First-principles data

* tetragonal ordered Cu2Sb0.5As0.5 (space group P4mm, tetragonal), +2.25% biaxial strain parallel to (001): PBE+D3(BJ) density of states within about 0.2 eV of the Fermi level 0.342 states/eV per atom
* GaIn3O6 (space group R3): DFT (LDA) computed band gap 1.53 eV
* tetragonal ordered Na2S0.5Se0.5 (space group P4/mmm, tetragonal), (001)-plane biaxial strain: +2%, cell clamped out of plane: r²SCAN+D3(BJ) mean electron mass 0.29 m_e
* orthorhombic ordered Mg0.75Zn0.25O (space group Cmmm, orthorhombic): DFT (PBEsol) transverse speed of sound in a polycrystal 4.903 km/s, elastic Debye temperature 765.6 K
* cubic AlPdZn2 (space group F-43m, cubic): revPBE energy of formation -0.32 eV/atom
* tetragonal SnZnAg2Te4 (space group I-42m, tetragonal): MACE-MPA-0 (machine-learned potential) volume 33.2 Å³/atom
* ordered In0.5Ga0.5S, 2D slab, in the InGaSe2 lattice: DFT (PBEsol) lowest optical phonon at the zone centre (negative if imaginary) 53.59 cm⁻¹
* m-HfO2: DFT (PBEsol) shortest distance from Hf to its first shell of neighbours 2.033 Å, longest distance from Hf to its first shell of neighbours 2.218 Å
* trigonal LuLaO3 (space group P3m1, trigonal): revPBE energy of formation -3.20 eV/atom
* tetragonal VTiO4 (space group I-4m2, tetragonal), [001] axis strained uniaxially by +3.6%: hybrid DFT (HSE06) largest spin moment on one atom 0.903 μB
* monoclinic ordered WS1.75Se0.25 (space group Pm, monoclinic), +1% strain along [010], no Poisson relaxation: GFN1-xTB (tight binding) computed band gap 1.61 eV
* tetragonal NiSbO3 (space group P4mm, tetragonal): rev-vdW-DF2 volume 11.3 Å³/atom
* Au3Cl2Br (space group Immm): DFT (PBE) volume 27.1 Å³/atom
* tetragonal SrLi2GeS4 (space group I-42m, tetragonal), -0.8% biaxial strain parallel to (001): DFT (LDA) static permittivity 9.3
* wurtzite BeSe (space group P63mc): DFT (PBE) (remark: doubtful) mean electron mass 0.43 m_e
* trigonal Ga2Tl2SSe3 (space group P3m1, trigonal): PET-OMat-S+D3(BJ) (machine-learned potential) bulk modulus 28 GPa
* pyrargyrite Ag3SbS3: DFT (PBE) computed smallest direct gap 1.018 eV
* Ta2WPtSe8 (space group P3m1): DFT (LDA) density of states within about 0.4 eV of the Fermi level 0.523 states/eV per atom
* CsI (space group Fm-3m), +1.5% biaxial strain in the (001) plane: LAK lowest optical phonon at the zone centre (negative if imaginary) 62.86 cm⁻¹
* monoclinic NbInO2Te2 (space group P21, monoclinic), [001] axis strained uniaxially by +1%: HSE06@PBE computed band gap 0.96 eV
* tetragonal AlGa2P3 (space group I-4m2, tetragonal), -1.5% biaxial strain parallel to (001): GFN1-xTB (tight binding) volume 21.8 Å³/atom
* orthorhombic RhCr2B2 (space group Pnnm, orthorhombic): DFT (PBE) volume 9.7 Å³/atom
* vacancy-ordered double perovskite PtRb2Br6, in the K2PtBr6 lattice: DFT (PBE) lowest optical phonon at the zone centre (negative if imaginary) 17.66 cm⁻¹, birefringence (extraordinary less ordinary index) 0.000
* orthorhombic B2NSb (space group Cmm2, orthorhombic): optB88-vdW density of states within about 0.2 eV of the Fermi level 0.175 states/eV per atom, mean Fermi velocity 4.358 10⁵ m/s